At the TM level, PbCd2Se3(010) surface (No. 15) (18.5 Å film) (remark: doubtful: it includes the strain energy of another functional's geometry) shows a γ_surf of 0.44 J/m2.
According to LDA, a two-dimensional crystal of ZrMoTe4 (No. 8) (1 layer) (remark: doubtful: it includes the strain energy of another functional's geometry) has a ΔH_f of -0.38 eV/atom.
According to PBEsol, the point defect Al_B (site 3 of 3) in Ti2B3 (No. 15) (1 in 30) has a ΔE_sub of 3.37 eV.
According to PBEsol, Ir3NiB3 (R-3) has a K_0 of 269 GPa.
At the r2SCAN level, the (100) surface of CsAgCdTe2 (I-4m2) (4.6 Å film) shows a CBM depth below vacuum of 3.00 eV.
According to M05-2X, MgCd4HgS6 (Cm) has a computed largest gap near E_F of 4.206 eV and a computed gap between the highest occupied and lowest unoccupied levels of 4.206 eV.
At the r2SCAN level, Cd substituting for Cu in ZrCo4Cu (F-43m) (1 in 4) shows a lattice parameter a of 6.780 angstrom, an average bond length at the dopant site (16 nearest neighbors) of 2.889 angstrom and a volumetric strain based on volume per atom of 2.004 %.
According to DD-r2SCANH, palmierite-type Ba3Nb2O8 has a computed largest gap near E_F of 7.518 eV and a computed gap between the highest occupied and lowest unoccupied levels of 7.518 eV.
At the LDA level, Sn3Ge4(001) surface (No. 12) (12.8 Å film, hydrogen-capped) shows an ionization energy of 4.34 eV.
According to OFR2, In3SeF7 (No. 156) (remark: doubtful: it includes the strain energy of another functional's geometry) has a ΔH_f of -2.13 eV/atom.
According to PET-OMAD-S (machine-learned potential), Pt9CuZn2 (P4/mmm) has an elastic stiffness coefficient c44 of 94.63 GPa and a Voigt-Reuss-Hill Poisson ratio ν_VRH of 0.354.
At the PBEsol level, the point defect Pt_Ni in Ni3Ga7 (No. 229) (1 in 12) shows a ΔE_sub of -0.53 eV.